First-principles data

Compound & Symmetry & Functional & Voigt–Reuss–Hill shear modulus [GPa] & Hill-averaged Young's modulus [GPa] & C$_{11}$ [GPa] & C$_{12}$ [GPa] & C$_{13}$ [GPa] & C$_{33}$ [GPa] \\
\hline
AgCoY$_2$ & No. 123 & MACE-MPA-0 (machine-learned potential) & 30.57 & 79.95 & 120.8 & 37.61 & 51.68 & 100.4 \\